{"compound": "amorphous InGaZnO_x (In/Ga/Zn molar ratio 1/2/1)", "system": "metal with a share of the trapped electrons at an O vacancy (charge 0)", "method": "DFT-r2SCAN", "remark": "such values missed their lab check; a learned potential made the glass; some sites include a lasting rearrangement of the glass", "size of the quadrupole coupling C_Q of ⁶⁷Zn (mean over 5 sites where that is Zn) [MHz]": 17.2, "size of the quadrupole coupling C_Q of ⁶⁷Zn (lowest of 5 sites where that is Zn) [MHz]": 9.6, "size of the quadrupole coupling C_Q of ⁶⁷Zn (highest of 5 sites where that is Zn) [MHz]": 27.9, "scatter (1σ) of the size of the quadrupole coupling C_Q of ⁶⁷Zn (over 5 sites where that is Zn) [MHz]": 7.1, "size of the quadrupole coupling C_Q of ⁷¹Ga (mean over 38 sites where that is Ga) [MHz]": 19.2, "size of the quadrupole coupling C_Q of ⁷¹Ga (lowest of 38 sites where that is Ga) [MHz]": 6.2}
{"compound": "In-Zn-O in the amorphous phase (In:Zn at. ratio 2:1)", "system": "metal atom (of those within 4 Å) whose 1s level changes most at an O vacancy (charge +2)", "method": "LAK on r2SCAN geometries", "remark": "such values missed their lab check; a learned potential made the glass; some sites include a lasting rearrangement of the glass", "size of the quadrupole coupling C_Q of ⁶⁷Zn (mean over 11 sites where that is Zn) [MHz]": 37.7, "size of the quadrupole coupling C_Q of ⁶⁷Zn (lowest of 11 sites where that is Zn) [MHz]": 13.5, "size of the quadrupole coupling C_Q of ⁶⁷Zn (highest of 11 sites where that is Zn) [MHz]": 60.8, "scatter (1σ) of the size of the quadrupole coupling C_Q of ⁶⁷Zn (over 11 sites where that is Zn) [MHz]": 16.8, "size of the quadrupole coupling C_Q of ⁶⁷Zn (mean over the 5 sites where it's bonded to 3 O) [MHz]": 52.3, "size of the quadrupole coupling C_Q of ⁶⁷Zn (mean over the 5 sites where it's bonded to 4 O) [MHz]": 27.6}